Simulation summary

Task: estimate the HSE06 result for Ag2UF8 (I4/mmm).
Answer: enthalpy of formation -2.60 eV per atom

Task: estimate the PBEsol result for USi3 (uranium trisilicide) (Pm-3m).
Answer: lattice parameter a 3.985 Å, mass density 8.458 g/cc and average distance from each atom to its closest neighbor 2.818 Å
Experiment gives it a = 4.03 Å (cubic, X-ray diffraction) and a density of 8.15 g/cm³ (cubic, theoretical density).